First-principles data

As$_2$BaPt (P2/m) by r²SCAN+rVV10 -> formation energy per atom -0.97 eV/atom